First-principles data

r2SCAN meta-GGA gives Ga2PAs (space group R3) a lattice constant a of 9.652 Å and a lattice constant c of 11.81 Å.
HSE06 hybrid DFT gives a Pb_{Ga} center in SnAl3Ga2Sr5 (space group P-6m2) (1/6 substitution) (remark: doubtful: it includes the strain energy of another functional's geometry) a substitution energy of -0.1 eV.
HSE06 hybrid DFT gives a v_{At}[0] center in FrAt (space group Pm-3m) (supercell of 32 atoms) a largest spin moment on one atom of 0.005 μB.
DFT (PBEsol) gives In12ScSr3 (space group P4/mmm) a lattice constant a of 4.696 Å and a lattice constant c of 18.62 Å.